{"formula": "Hf2AlN MAX phase", "sg": "P63/mmc", "xc": "the bands' velocities (r²SCAN, with PBEsol's spin-orbit correction)", "ħω_p (r2SCAN, incl. any SOC correction) [eV]": 4.26}
{"formula": "orthorhombic TaNbW", "sg": "Fmm2, orthorhombic", "xc": "the bands' velocities (r²SCAN, with PBEsol's spin-orbit correction)", "ħω_p (r2SCAN, incl. any SOC correction) [eV]": 7.36}
{"formula": "orthorhombic ZrTaSi", "sg": "Pnma, orthorhombic", "xc": "the bands' velocities (r²SCAN, with PBEsol's spin-orbit correction)", "ħω_p (r2SCAN, incl. any SOC correction) [eV]": 3.16}
{"formula": "HfTi2C3", "sg": "Immm", "xc": "the bands' velocities (r²SCAN, with PBEsol's spin-orbit correction)", "ħω_p (r2SCAN, incl. any SOC correction) [eV]": 3.55}